Calculated properties

DD-r2SCAN run on monoclinic HfO₂, Li–Sn complex (Liᵢ–Sn_Hf), total magnetization (μB): 0 for q = +1, 1 for q = 0 (remark: one charge is never the lowest (negative U)) finished: transition level ε(1+/0) measured from the VBM = 5.12 eV, donor ionization energy (1+/0) = 1.46 eV
HSE06 hybrid DFT run on 4H-SiC, Mg–C complex (Mg_Si–C_Si), energetically preferred configuration in each charge state (remark: the spin is unsure; its two charges lie on unlike sites or axes; not checked against measurements) finished: acceptor ionization energy (0/1−) = 0.79 eV, d(E_T − E_V)/dp, 0/-1 level = -32 meV/GPa, pressure coefficient of the depth of the (0/-1) charge transition level below the conduction band edge = 35 meV/GPa